First-principles data

fluorinated monoclinic HfO2(001), with 7.6 bridging F per nm², S atom (bonded to 2 H, and to Hf of the surface; donating an H bond to O) of intact adsorbed H2S, coverage 0.95 per nm²
functional: HSE06 ΔSCF on r²SCAN+rVV10 geometries
remark: not checked against measurements; one of several forms of this termination; the surface is metastable, as it has a lower form
core-level S 2p3/2 binding-energy shift (relative to S bonded to 2 H in gaseous H2S): -0.27 eV

O vacancy with 2 added H atoms near the monoclinic HfO2(001)/amorphous SiO2 interface, at a depth of 0.2 Å in monoclinic HfO2 from interface 1
functional: TASK
remark: one site in one model; the same calculation in HSE06 missed its lab check
transition level above valence band of monoclinic HfO2 (0/-2): 4.71 eV

amorphous Zn2SiO4 network, reaction Si-O + CH3OH → Si-OCH3 + H-O of one molecule with one Si-O bond, at the transition state, for one typical 1.62 Å Si–O bond, with the attacked Si bonded to 4 O and the leaving O to 1 Si and 2 Zn at 120° and 141° to the bond
functional: r²SCAN+rVV10
remark: a learned potential made the glass; other bonds change too; leaves out any barrier to the bond's final parting
Bader charge of the attacked Si: 3.23 e
Bader charge of the leaving O: -1.50 e
Bader charge of the molecule's O: -1.25 e
Bader charge of the transferred H: 0.68 e

amorphous oxide of In and Zn in the atomic ratio 1:2, O atom (bonded to 1 In and 3 Zn; 1.74 Å from the defect) at interstitial H (charge -1; as a hydroxyl; nearest metals Zn at 2.4 Å, Zn at 2.4 Å, Zn at 2.4 Å, Zn at 2.4 Å and In at 2.5 Å)
functional: LAK on r²SCAN geometries
remark: such values missed their lab check; a learned potential made the glass; it may ionize in a larger cell; metals trap two of the electrons, and in HSE06 such forms are almost never as stable as charge +1
quadrupole coupling C_Q of ¹⁷O: 2.25 MHz